According to DFT-r2SCAN, migration of the Mn interstitial in m-HfO₂ (path: the lowest for long-range travel along one line, charge +2) (remark: a change of spin could lower the barrier; the supercell may bias an open shell's anisotropy; not checked against measurements) has a rate of change of the diffusion barrier with equibiaxial tensile strain in the (001) plane of 14 meV/% and a change in migration barrier per unit tensile strain, uniaxial stress along [100] of -44 meV/%.